formula & system & functional & remark & onset energy of the oxygen K-edge NEXAFS spectrum at the 0.25 Mb level [eV] & O K-edge XAS centroid (528–548 eV) [eV] & O K-edge XANES peak energy (peak 1 of 2) [eV] & absorption peak position E$_{peak}$ at the O K edge (peak 2 of 2) [eV] \\
\hline
amorphous InGaZnO4 & O atom (neighbours Ga at 1.89 Å (which has 4 O), In at 2.12 Å (6 O), Zn at 2.17 Å (4 O), In at 2.19 Å (5 O); 2.78 Å from the defect) at an O vacancy (charge 0; the missing O was bonded to 1 In, 1 Ga and 2 Zn; nearest metals In at 1.7 Å, Zn at 1.9 Å, Zn at 2.1 Å, Ga at 2.6 Å and In at 3.3 Å), 1 eV broadening, energy scale calibrated to ZnO's measured peak & r²SCAN with a full core hole & such values missed their lab check; a learned potential made the glass & 532.13 & 538.51 & 533.8 & 538.9 \\